Within hybrid DFT (HSE06), a random alloy of Cu2ZnSi0.125Sn0.875S4 (Pmn21) is found to have a computed band gap of 1.35 eV. Within DFT (r2SCAN), Na8GeAs4 (Fd-3m) is found to have a computed band gap of 0.40 eV. A random solid solution of InAs$_{1-x}$Sb$_x$ (x = 0.111) (F$\bar{4}$3m) was studied in hybrid DFT (HSE06), where its computed band gap equals 0.36 eV. A random alloy of Sc2S1.9Se1.1 (Fddd) was studied in hybrid DFT (HSE06), where its computed band gap equals 1.72 eV.